A ruthenium dopant on a titanium site (Ru$_{\mathrm{Ti}}$) in cubic SrTiO$_{3}$ (atoms exchanged with reservoirs of the pure elements) was studied in HSE06 (remark: not converged with the cell's size; a hybrid suits this metal reservoir poorly; not checked against measurements), where its energy of formation for net charge +4 with the electron chemical potential at the VBM equals 3.68 eV.